Computed values

* As2TaNbO8 (Pm): DFT-PBEsol average distance from the As site to its 7 nearest neighbors 2.313 Å